Compound, Symmetry, Case, Method, Remark, Result, expt.
Pb on Se's site in free-standing monolayer 2H-WSe2, -, -, rev-vdW-DF2, such values missed their lab check, (+1/0) thermodynamic transition level above the valence band edge 0.15 eV; (+1/0) thermodynamic transition level below the conduction band edge 1.45 eV; ε(+1/0) − E_vac -5.17 eV; (0/-1) thermodynamic transition level above the valence band edge 1.10 eV; (0/-1) thermodynamic transition level below the conduction band edge 0.50 eV; ε(0/-1) − E_vac -4.21 eV, -
diamond cubic Si, Fd-3m, "interstitial osmium atom, net spin 1 μB at charge +1 and 2 μB at charge 0", HSE06, -, (+1/0) thermodynamic transition level above the valence band edge 0.35 eV; (+1/0) thermodynamic transition level below the conduction band edge 0.79 eV, "Si (Fd-3m): defect level above the valence band 0.3 eV (for Os, donor, interstitial (uncertain)), defect level above the valence band 0.3 eV (for Os, donor, probably interstitial)"
β-Ga2O3, C2/m, "Rh on Ga's site, in its lowest form at each charge", HSE06, not checked against measurements, "(+2/+1) thermodynamic transition level above the valence band edge 0.32 eV; d(ET − EV)/dp, +2/+1 level -5 meV/GPa; pressure derivative of the (+2/+1) level depth below the conduction-band minimum 51 meV/GPa", -
adatom of W on free-standing monolayer WS2 (2H) under 2% biaxial compression, -, -, r2SCAN+rVV10, the same atoms are lower as another defect; such values missed their lab check, (+1/0) thermodynamic transition level above the valence band edge 0.57 eV; (+1/0) thermodynamic transition level below the conduction band edge 1.54 eV; ε(+1/0) − E_vac -5.30 eV; (0/-1) thermodynamic transition level above the valence band edge 2.16 eV; (0/-1) thermodynamic transition level below the conduction band edge -0.05 eV; ε(0/-1) − E_vac -3.71 eV, -